DFT results

crystal & symmetry & expt. & theory & remark & energy of formation [eV per atom] \\
\hline
ordered SnS0.5Se0.5 & Pmn2_1 & - & MACE-MPA-0 (machine-learned potential) & doubtful: it includes the strain energy of another functional's geometry & -0.44 \\
MgCdCo4O8 & F-43m & - & DFT (PBE) & - & -1.30 \\
MoSTe & R3m & - & SevenNet-l3i5 (machine-learned potential) & doubtful: it includes the strain energy of another functional's geometry & -0.47 \\
BaCuTeF & P4/nmm & - & r2SCAN meta-GGA & doubtful: it includes the strain energy of another functional's geometry & -2.12 \\
ordered BiTe0.5Se0.5 & P3m1 & - & r2SCAN meta-GGA & doubtful: it includes the strain energy of another functional's geometry & -0.28 \\
Ta2O5 & Cmmm & Ta2O5 (phase not stated): formation enthalpy = -3.02 eV/atom (298 K) & DFT (PBEsol) & - & -2.90 \\
Pb2CGe & R3m & - & LAK & doubtful: it includes the strain energy of another functional's geometry & 1.00 \\
In2Al3As4Sb & R3m & - & DFT-LDA & doubtful: it includes the strain energy of another functional's geometry & -0.27 \\
Li2AuPtCd4 & R3m & - & DFT (PBE) & - & -0.32 \\
PbCaZrTiO6 & F-43m & - & MACE-MPA-0 (machine-learned potential) & - & -2.86 \\
WReS2Te2 & P-6m2 & - & rev-vdW-DF2 & - & -0.26 \\
Y2GaAlN4 & Cm & - & r2SCAN meta-GGA & doubtful: it includes the strain energy of another functional's geometry & -1.20 \\